Simulation summary

gas-phase dissociation GaF3(NCMe) → GaF2(NCMe) + F, NCMe: acetonitrile / CCSD(T)//ωB97X-D3(BJ) (remark: not checked against measurements) / bond dissociation energy at 0 K: 5.77 eV
gas-phase dissociation SbMe2(OSiMe3) → SbMe2 + OSiMe3 / PBE0-D3(BJ)//ωB97X-D3(BJ) (remark: not checked against measurements) / bond dissociation energy at 0 K: 3.57 eV
the gas-phase dissociation ZrCl4(PH3) → ZrCl4 + PH3 / CCSD(T)//ωB97X-D3(BJ) (remark: not checked against measurements) / bond dissociation energy at 0 K: 0.40 eV
the gas-phase dissociation Mo(CO)4(py) → Mo(CO)3(py) + CO, py: pyridine / ωB97M-V//ωB97X-D3(BJ) (remark: not checked against measurements) / bond dissociation energy at 0 K: 1.44 eV
the gas-phase dissociation IrCp(CO)(thf) → IrCp(CO) + THF, thf: tetrahydrofuran / r²SCAN-D4//ωB97X-D3(BJ) (remark: not checked against measurements; a ground state's spin is unsure) / bond dissociation energy at 0 K: 1.06 eV
the gas-phase dissociation SbMe2(NEt2) → SbMe2 + NEt2 / ωB97M-V//ωB97X-D3(BJ) (remark: not checked against measurements) / bond dissociation energy at 0 K: 2.17 eV
the gas-phase dissociation Mn(CF3)(CO)4 → Mn(CF3)(CO)3 + CO / PBE0-D3(BJ)//ωB97X-D3(BJ) (remark: not checked against measurements) / bond dissociation energy at 0 K: 1.54 eV
the gas-phase dissociation AlMe2(hmds) → AlMe2 + hmds, hmds: bis(trimethylsilyl)amido / B2GP-PLYP-D3(BJ)//ωB97X-D3(BJ) (remark: not checked against measurements) / bond dissociation energy at 0 K: 4.95 eV
TaBr<sub>4</sub> + Cl channel of gas-phase TaClBr<sub>4</sub> dissociation / CCSD(T)//ωB97X-D3(BJ) (remark: not checked against measurements) / bond dissociation energy at 0 K: 3.48 eV
gas-phase dissociation TeCl(NHtBu) → TeCl + NHtBu / B2GP-PLYP-D3(BJ)//ωB97X-D3(BJ) (remark: not checked against measurements) / bond dissociation energy at 0 K: 2.29 eV
the gas-phase dissociation GaMe2(SiMe3) → GaMe(SiMe3) + CH3 / CCSD(T)//ωB97X-D3(BJ) (remark: not checked against measurements) / bond dissociation energy at 0 K: 3.14 eV
gas-phase dissociation In(NHMe)3 → In(NHMe)2 + NHMe / CCSD(T)//ωB97X-D3(BJ) (remark: not checked against measurements) / bond dissociation energy at 0 K: 2.74 eV
the gas-phase dissociation PtF(acac) → Pt(acac) + F, acac: acetylacetonato / ωB97M-V//ωB97X-D3(BJ) (remark: not checked against measurements) / bond dissociation energy at 0 K: 4.41 eV
ReOF<sub>4</sub> + F channel of gas-phase ReOF<sub>5</sub> dissociation / CCSD(T)//ωB97X-D3(BJ) (remark: not checked against measurements; some of this molecule's thresholds have a large triples correction) / bond dissociation energy at 0 K: 2.76 eV
gas-phase dissociation MoCpMe(CO) → MoMe(CO) + Cp / CCSD(T)//ωB97X-D3(BJ) (remark: not checked against measurements; some of this molecule's thresholds have a large triples correction; a ground state's spin is unsure) / bond dissociation energy at 0 K: 4.08 eV
gas-phase dissociation Co(CO)2(NO)(NMe3) → Co(CO)(NO)(NMe3) + CO / B2GP-PLYP-D3(BJ)//ωB97X-D3(BJ) (remark: not checked against measurements) / bond dissociation energy at 0 K: 1.85 eV
gas-phase Pt(O<sub>2</sub>CH)<sub>2</sub> fragmentation yielding Pt(O<sub>2</sub>CH) and O<sub>2</sub>CH / CCSD(T)//ωB97X-D3(BJ) (remark: not checked against measurements) / bond dissociation energy at 0 K: 4.93 eV
the gas-phase dissociation Nb(vinyl)Cl4 → Nb(vinyl)Cl3 + Cl / CCSD(T)//ωB97X-D3(BJ) (remark: not checked against measurements; some of this molecule's thresholds have a large triples correction) / bond dissociation energy at 0 K: 3.13 eV
gas-phase dissociation V(NtBu)I3 → V(NtBu)I2 + I / B2GP-PLYP-D3(BJ)//ωB97X-D3(BJ) (remark: not checked against measurements; the double hybrid and the other functionals disagree; spin-contaminated) / bond dissociation energy at 0 K: 3.92 eV
gas-phase dissociation AlF3(PMe3) → AlF2(PMe3) + F / CCSD(T)//ωB97X-D3(BJ) (remark: not checked against measurements) / bond dissociation energy at 0 K: 7.15 eV
gas-phase dissociation AlMe2(iPr-amd) → AlMe2 + iPr-amd, iPr-amd: N,N'-diisopropylacetamidinato / ωB97M-V//ωB97X-D3(BJ) (remark: not checked against measurements) / bond dissociation energy at 0 K: 5.32 eV
gas-phase dissociation Cr(C2Me2)(CO)4 → Cr(CO)4 + MeC≡CMe, C2Me2: 2-butyne / r²SCAN-D4//ωB97X-D3(BJ) (remark: not checked against measurements) / bond dissociation energy at 0 K: 2.18 eV
the gas-phase dissociation HfCl4(AsH3) → HfCl4 + AsH3 / CCSD(T)//ωB97X-D3(BJ) (remark: not checked against measurements) / bond dissociation energy at 0 K: 0.27 eV
gas-phase dissociation W(CO)4(PMe3) → W(CO)3(PMe3) + CO / ωB97M-V//ωB97X-D3(BJ) (remark: not checked against measurements) / bond dissociation energy at 0 K: 1.89 eV